1. Li₂HfN₂ in P3̄m1, no. 164, (101̄1) face, t_film = 10.0 Å: PBE avg. NN distance r_NN 1.984 angstrom, slab thickness between the outermost nuclei 11.59 angstrom, separation of the closest pair of atoms 1.834 angstrom
2. GeSi₂C₂Sn in Cm, no. 8, (010) face, t_film = 3.4 Å: PBEsol avg. NN distance r_NN 1.927 angstrom, slab thickness between the outermost nuclei 3.685 angstrom, separation of the closest pair of atoms 1.769 angstrom
3. ordered Mg₀.₅Zn₀.₅O in R3m, no. 160, (112̄0) face, t_film = 6.5 Å: PBE avg. NN distance r_NN 1.922 angstrom, slab thickness between the outermost nuclei 4.948 angstrom, separation of the closest pair of atoms 1.871 angstrom
4. BaGe₃ in P6₃/mmc, no. 194, (101̄1) face, t_film = 11.5 Å: PBEsol avg. NN distance r_NN 2.801 angstrom, slab thickness between the outermost nuclei 10.35 angstrom, separation of the closest pair of atoms 2.559 angstrom
5. Ba₂N (dibarium nitride) in R3̄m, no. 166, (101̄1) face, t_film = 10.1 Å: PBEsol avg. NN distance r_NN 2.624 angstrom, slab thickness between the outermost nuclei 8.129 angstrom, separation of the closest pair of atoms 2.573 angstrom
6. NbAlMo in P3m1, no. 156, (112̄0) face, t_film = 4.5 Å: PBEsol avg. NN distance r_NN 2.520 angstrom, slab thickness between the outermost nuclei 2.258 angstrom, separation of the closest pair of atoms 2.417 angstrom
7. NaBiS₂ (sodium bismuth sulfide) in R3̄m, no. 166, (112̄0) face, t_film = 6.1 Å: PBEsol avg. NN distance r_NN 2.757 angstrom, slab thickness between the outermost nuclei 3.861 angstrom, separation of the closest pair of atoms 2.693 angstrom
8. ordered AlP₀.₂As₀.₈ in I4̄, no. 82, (100) face, t_film = 4.5 Å: PBEsol avg. NN distance r_NN 2.400 angstrom, slab thickness between the outermost nuclei 3.589 angstrom, separation of the closest pair of atoms 2.385 angstrom
9. SrS (strontium sulphide), (001)-oriented slab, approximately 12 Å thick, with Mg on the outermost Sr sites: PBE avg. NN distance r_NN 2.679 angstrom, thickness between the outermost atoms 8.778 angstrom, shortest interatomic distance between a substituted site and the remainder of the film 2.518 angstrom
10. Al₂GaP₂As in P3m1, no. 156, (112̄0) face, t_film = 3.9 Å: PBE avg. NN distance r_NN 2.329 angstrom, slab thickness between the outermost nuclei 2.636 angstrom, separation of the closest pair of atoms 2.301 angstrom
11. CrB-type zirconium monosilicide, (001) face, t_film = 13.2 Å: PBE avg. NN distance r_NN 2.583 angstrom, slab thickness between the outermost nuclei 11.47 angstrom, separation of the closest pair of atoms 2.432 angstrom
12. ordered In₀.₅Ga₀.₅Te in R3̄m, no. 166, (112̄0) face, t_film = 8.4 Å: PBEsol avg. NN distance r_NN 2.795 angstrom, slab thickness between the outermost nuclei 6.910 angstrom, separation of the closest pair of atoms 2.677 angstrom
13. ScGaO₃ in C2/m, no. 12, (100) face, t_film = 12.7 Å: PBE avg. NN distance r_NN 1.904 angstrom, slab thickness between the outermost nuclei 10.51 angstrom, separation of the closest pair of atoms 1.843 angstrom
14. Zr₂Ni₂In in P4/mbm, no. 127, (100) face, t_film = 10.8 Å: PBE avg. NN distance r_NN 2.612 angstrom, slab thickness between the outermost nuclei 9.209 angstrom, separation of the closest pair of atoms 2.492 angstrom
15. C49 TiSi2 in Cmcm, (100) surface, 3.5 Å film: PBEsol avg. NN distance r_NN 2.435 angstrom, slab thickness between the outermost nuclei 2.366 angstrom, separation of the closest pair of atoms 2.373 angstrom
16. Ta₂NbIr in Fm3̄m, no. 225, (110) face, t_film = 6.8 Å: r²SCAN avg. NN distance r_NN 2.722 angstrom, slab thickness between the outermost nuclei 4.669 angstrom, separation of the closest pair of atoms 2.662 angstrom